formula & space group & case & functional & remark & result \\
\hline
gaseous SnCl2(OPh) & - & name: dichloro(phenoxo)tin & ωB97M-V//ωB97X-D3(BJ) & not checked against measurements & ionization energy (adiabatic, cation rearranged) 7.51 eV \\
BaPtIn$_{2}$ & Cmcm, orthorhombic & r2SCAN-relaxed structure, a < c < b & HSE06 + Boltzmann transport with a constant mean free path & the same calculation in r2SCAN missed its lab check; the mean Hall coefficient's sign depends on the scattering that is assumed & ordinary Hall coefficient for B ∥ a and ω$_{cτ}$ ≪ 1 at 295 K (R$_{H}$ < 0 for electrons) -5.29 ×10⁻¹⁰ m³/C; initial slope dρ_H/dB of the ordinary Hall resistivity for B ∥ b at 295 K (negative if electron-like) 2.17 ×10⁻¹⁰ m³/C; R$_{H}$ (ordinary, B → 0, B ∥ c, T = 295 K, negative if electron-like) 0.821 ×10⁻¹⁰ m³/C; ordinary Hall coefficient R$_{0}$ in the weak-field limit at 295 K, averaged over directions (negative for electron-like carriers) -0.766 ×10⁻¹⁰ m³/C \\